{"compound": "InCl", "space_group": "I-42m", "system": "ion: Cl, by: vacancy, directions: 3", "method": "r²SCAN+rVV10 (on a learned potential's structures, which DFT didn't relax again where its forces were small, with any size correction from that potential's own relaxations)", "E_m (Cl vacancy, 3D) [eV]": 0.19}